First-principles data

aluminum nitride (AlN), Si_Al-Ge_Al associate, charge +1, spin 1/2, about Cs symmetry, nucleus: Al with 4 N at 1.88 to 1.90 Å, 3.16 Å from the atom with the most spin, mean of 2 alike
functional: HSE06
remark: this charge is never the stable one; the isotropic part lacks core polarization
a_iso(²⁷Al): 12.4 MHz
²⁷Al dipolar hyperfine coupling b (A_∥ = a_iso + 2b): 0.75 MHz

α-Al2O3 in R-3c, Zn on Al's site next to interstitial H, charge +1, spin 1/2, about C1 symmetry, nucleus: Al with 6 O at 1.84 to 1.95 Å, 1.93 Å from the atom with the most spin
functional: r2SCAN on HSE06 geometries
remark: the isotropic part lacks core polarization
a_iso(²⁷Al): -14.2 MHz
²⁷Al dipolar hyperfine coupling b (A_∥ = a_iso + 2b): 0.71 MHz

HZO (HfZrO4) in Pc, Al_Hf-Al_Hf associate, polar orthorhombic phase, Hf and Zr in alternate (001) planes, charge -1, spin 1/2, about C1 symmetry, nucleus: Al with 5 O at 1.86 to 2.21 Å, part of the defect, 2.75 Å from the atom with the most spin
functional: r2SCAN on HSE06 geometries
remark: this charge is never the stable one; the isotropic part lacks core polarization
a_iso(²⁷Al): -4.40 MHz
²⁷Al dipolar hyperfine coupling b (A_∥ = a_iso + 2b): 0.53 MHz